Cu₃TiTa₃O₁₁ (copper titanium tantalum oxide) (#167); r2SCAN+U; formation energy per atom: -2.54 eV/atom
BeSiS3 (C2221); r2SCAN meta-GGA; V/N: 18.2 Å³ per atom
ScGa(BO₃)₂ (#148), temperature: 300; Boltzmann equation in the hybrid HSE06; orientation-averaged phonon thermal conductivity at 300 K calculated with the HSE06 hybrid functional: 13.6 W m-1 K-1; smallest principal value of the HSE06 BTE lattice thermal conductivity tensor at 300 K: 12.31 W m-1 K-1; HSE06 Boltzmann-transport lattice thermal conductivity anisotropy (highest/lowest direction) at 300 K: 1.16; mean relative phonon linewidth at 300 K (BTE, HSE06): 1.18 %; proportion of lattice thermal conductivity due to interband phonon tunnelling at 300 K (Boltzmann transport, HSE06): 2.56 %
CoWTe₄ (cobalt tungsten telluride) (#11); r2SCAN+rVV10; bulk modulus B_0: 45 GPa
CaLu₃CO₃ (#47); r2SCAN, from the optical spectrum; Drude plasma frequency: 4.29 eV
SrTa₂Si₄O₁₄ (#38); r2SCAN meta-GGA; formation energy per atom: -3.09 eV/atom
trifluorosulfonium tetrafluoroborate(110) surface (#195); r2SCAN+rVV10; specific surface energy: 0.08 J m-2
ScSbTe3 (Fddd), temperature: 300; Boltzmann equation in r2SCAN; directionally averaged lattice thermal conductivity κ_L at 300 K from the r2SCAN phonon BTE: 1.36 W m-1 K-1; minimum principal component of κ_ph(300 K) from the BTE at the r²SCAN level: 1.08 W m-1 K-1; lattice thermal conductivity anisotropy ratio κ_max/κ_min at 300 K (BTE, r2SCAN): 1.41; mean fractional phonon linewidth at T = 300 K from r²SCAN Boltzmann transport calculations: 2.80 %; relative coherence contribution to the lattice thermal conductivity at 300 K (BTE, r2SCAN): 13.02 %
Ti₃Ru₃AsP₂(120) surface (#62); r2SCAN+rVV10; specific surface energy: 2.32 J m-2
BaYbF4 (I41/amd); r2SCAN meta-GGA; formation energy per atom: -4.07 eV/atom
Ni2TiTe2 (Pmma); r2SCAN meta-GGA; formation energy per atom: -0.49 eV/atom
Ac₂MgO₄ (actinium magnesium oxide) (#139); r2SCAN meta-GGA; electronic dielectric constant: 4.26; lowest optical phonon frequency ω_opt(Γ): 19 cm⁻¹; highest zone-centre phonon wavenumber with the longitudinal-optical (LO) correction: 684 cm⁻¹; mean infrared-active phonon frequency: 136 cm⁻¹
Ni4H3 (Cmmm); r2SCAN meta-GGA (remark: the magnetic order is undecided); magnetic moment: 0.00 μ_B/atom
Hf₁₁Zr₄C₈ (hafnium zirconium carbide) (#156); r2SCAN meta-GGA; ρ_calc: 10.83 g/cm³; signed distance to the hull of all other phases (positive above): 43 meV atom⁻¹; E_coh: 7.48 eV/atom; density of states at the Fermi energy: 0.46 per eV per atom
Ba₂Ta₃Nb₁₂O₃₂ (barium tantalum niobium oxide) (#146); r2SCAN meta-GGA; V/N: 12.8 Å³ per atom
K2Mo3ReO12 (R-3m), spin-orbit: if heavy; the Boltzmann equation for a metal (on r2SCAN's electron-phonon coupling, with PBEsol's spin-orbit correction); intrinsic (phonon-limited) resistivity ρ at 300 K: 17.20 μΩ·cm; phonon-limited resistivity at 300 K along the most conductive direction (r2SCAN, with any spin-orbit correction): 12.95 μΩ·cm; maximum-to-minimum directional resistivity ratio from r2SCAN with any spin-orbit coupling correction: 3.86; conduction-electron mean free path at 300 K calculated with r2SCAN plus any correction for spin-orbit interaction: 16.2 nm; Drude momentum relaxation time of electrons at 300 K in r2SCAN, with any spin-orbit coupling correction included: 21.9 fs; electrical resistivity of a square nanowire 8 nm wide at 300 K (r2SCAN, with any SOC correction): 33.3 μΩ·cm
PbCeN (P4/nmm); r2SCAN, Reuss's bound at 300 K; r2SCAN-calculated K_Reuss at 300 K: 50.8 GPa
Si2OS3 (P-31m); r2SCAN+rVV10; ρ_calc: 2.22 g/cm³; signed distance to the hull of all other phases (positive above): 47 meV atom⁻¹; E_coh: 4.90 eV/atom
Ti₄Ag₉C₃ (titanium silver carbide) (#166), (0001) surface; r2SCAN meta-GGA; specific surface energy: 0.90 J m-2
La₃Al₅O₁₂ garnet; r2SCAN meta-GGA; bulk modulus B_0: 172 GPa
CaSn₄Te₅ (calcium tin telluride) (#87), (001) surface; r2SCAN+rVV10; specific surface energy: 0.33 J m-2
intermetallic LuPd₂Ag₂ (#65), spin-orbit: if heavy; the bands' velocities (r2SCAN, with PBEsol's spin-orbit correction); Drude plasma frequency from r2SCAN, SOC-corrected where applicable: 3.92 eV
Te8Se (C2), temperature: 300; derived from AMSET without the carriers' screening of phonons (r2SCAN's bands fitted to HSE06's, with spin-orbit coupling), and from the phonons' Boltzmann equation (r2SCAN+rVV10); figure of merit zT at 300 K and optimal hole doping, with κ_l from first principles: 0.26
delta′-LiAl3 (Pm-3m), (221) surface; r2SCAN meta-GGA; specific surface energy: 0.91 J m-2